{"formula": "Cu(111) (clean surface)", "case": "reaction [C4H9O3P]H* + Hf(OtBu)4 → [C4H9O3P]Hf(OtBu)3* + tBuOH (Hf(OtBu)4 = tetrakis(tert-butoxo)hafnium) at a full inhibitor layer of butylphosphonic acid (bound by BuPO3H2 → PC4H10O3* + ½ H2; 5.4 per nm²), less one molecule per cell,, surface cell area 1.48 nm², p = 10 Pa", "xc": "transition-state theory on optB88-vdW//r2SCAN+rVV10", "remark": "not checked against measurements; a higher saddle may lie on the way; an unconfirmed saddle; the reference layer relaxed to a lower form; with estimated vibrations", "Arrhenius activation energy E_a with the adsorbed state as initial state, T = 250 °C [eV]": 2.77, "base-10 logarithm of the unimolecular rate constant from the adsorbed state in s⁻¹ at 250 °C": -14.0, "log10 of the reaction probability at 250 °C": -25.2}
{"formula": "zircon-type ZrSiO4", "case": "substitutional Ir on the Zr site", "xc": "DD-RSH-CAM", "remark": "spin-orbit coupling matters here, and is left out; less sure for a partly filled d or f shell", "(2−/−) level relative to the valence band maximum [eV]": 5.76, "(2−/−) level's depth below the conduction band minimum [eV]": 2.22, "(3−/2−) level relative to the valence band maximum [eV]": 6.74, "(3−/2−) level's depth below the conduction band minimum [eV]": 1.23}
{"formula": "dried a-SiO2 with strained, exposed Si atoms and 1.4 free OH groups per nm²", "case": "Mo atom (in C6H18MoN3; bonded to 3 N, and to 3 O of the surface) of reacted Mo(NMe2)4 (split into C6H18MoN3 (on O) and C2H6N (on Si)), adsorption density 0.69 nm⁻²", "xc": "HSE06 ΔSCF on r2SCAN+rVV10 geometries", "remark": "not checked against measurements; one small patch, and a learned potential made the glass; the surface is metastable, as it has a lower form; other products may be lower; less sure for a transition metal in a compound", "core-level Mo 3d5/2 binding-energy shift (relative to Mo bonded to 4 N in gaseous Mo(NMe2)4) [eV]": 0.65}
{"formula": "Si-O bond breaking by acid hydrolysis (H3O⁺, aqueous) in the Si(OH)3-OSiH3 cluster model of SiO2", "case": "1 further explicit water, etchant at 1 mol/L, associative path", "xc": "r2SCAN-D4/SMD//B3LYP-D4", "remark": "this method missed its lab check; with so few waters the separated reactants lie too high, so the etchant seems too reactive", "Gibbs energy of activation at 25 °C taken as the largest increase from the reactants or any preceding minimum [kJ/mol]": 80.0, "lg(k/s⁻¹) per bond from Eyring theory at 25 °C and c(etchant) = 1 mol/L": -1.2}